| Formula | Symmetry | Case | Functional | Remark | Result |
|---|---|---|---|---|---|
| Fe1 Ni2 Te4 | C2/m | biaxial ε_∥ = -0.5%, (100) plane | PBEsol | - | density of states within about 0.2 eV of the Fermi level 0.799 states/eV per atom; spin polarisation near the Fermi level -5.79 %; largest spin moment on one atom 0.215 μB; energy relative to the unstrained cell 0.445 meV/atom; mean in-plane stress, positive in tension -0.769 GPa |
| Ge2 Pd6 Sc1 | P-62m | - | r2SCAN+rVV10 | - | volume 15.2 Å³/atom |
| Ag3 S4 Tl1 Zr1 | P-43m | biaxial ε_∥ = -0.5%, (001) plane | HSE06 | - | density 4.966 g/cm³; mean distance to the nearest neighbour 2.554 Å; shortest distance from Ag to its first shell of neighbours 2.635 Å; longest distance from Ag to its first shell of neighbours 2.643 Å; strain normal to the (001) plane 0.398 % |
| Co2 Nb1 Ru2 Ti1 | Imm2 | biaxial ε_∥ = +2.25%, (010) plane | r2SCAN | - | volume 14.1 Å³/atom |
| MgHg2ZnTe4 | R3m | - | optPBE-vdW | doubtful: it includes the strain energy of another functional's geometry | formation energy -0.21 eV/atom |
| Cd1 P1 S1 Sc1 | R3m | - | SCAN | - | calculated smallest direct gap 2.472 eV |
| Cu7 Ru2 | Immm | - | PBEsol | - | volume 11.9 Å³/atom |
| Au1 Ba1 Sn1 | Pmmm | - | PET-OMat-S (machine-learned potential) | - | volume 32.9 Å³/atom |
| Ga3 In3 P2 Sb4 | Cm | biaxial ε_∥ = -3%, (001) plane | HSE06 | - | calculated smallest direct gap 0.178 eV |
| C14H10Br2 | P2_1/c | 1 GPa | DD-RSH-CAM | - | calculated band gap 5.99 eV |
| Bi2 Ge1 Se4 | R-3m | biaxial ε_∥ = +1.6%, (0001) plane | OFR2 | - | density of states within about 0.2 eV of the Fermi level 0.433 states/eV per atom |
| Ag2ZnSiSSe3 | Cm | on the lattice of Ag2CdSiSSe3 | M06 | - | calculated band gap 1.84 eV |
| Au2 Li1 Sb1 | P4/mmm | - | SCAN | - | density of states within about 0.2 eV of the Fermi level 0.367 states/eV per atom; mean Fermi velocity 7.272 10⁵ m/s |
| wolframite-type NiMoO4 | - | - | HSE06 | - | shortest distance from Mo to its first shell of neighbours 1.772 Å; longest distance from Mo to its first shell of neighbours 2.152 Å |
| Fe5Al3 | Im-3m | +2% biaxial strain in the (001) plane | PBEsol | - | volume 11.4 Å³/atom |
| N1 Ta1 | P-62m | - | LDA | doubtful: it includes the strain energy of another functional's geometry | energy relative to the WC type structure -3.300 meV/atom |
| C1 Se2 | Pnma | - | TASK | - | hole mass (harmonic mean over directions) 1.875 m_e |
| Ca1 F6 Ni1 | R-3 | - | PBEsol | doubtful | hole mass (harmonic mean over directions) 4.259 m_e |
| H6 Ni1 Sr1 | R-3m | - | rMS-RPBEl | - | median energy of the optical transitions 5.404 eV |
| MgSe2 | P63/mmc | - | LDA | doubtful: the cell's symmetry or starting geometry may have kept it from a lower structure | volume 21.2 Å³/atom |
| La8Y2Sb2SeS3 | C2/m | - | PET-OMat-S (machine-learned potential) | - | formation energy -1.14 eV/atom |
| As1 B2 P1 | R3m | biaxial ε_∥ = +1.2%, (10-10) plane | HSE06 | - | calculated smallest direct gap 3.589 eV; hole mass (harmonic mean over directions) 0.253 m_e |
| Mo1 Nb1 Re1 Se8 W1 | Pmm2 | - | HSEsol+SOC | - | calculated band gap 0.00 eV |
| S8 Ti1 V1 Zr2 | P-3m1 | 1 GPa | LDA (VWN)+U | - | calculated band gap 0.00 eV |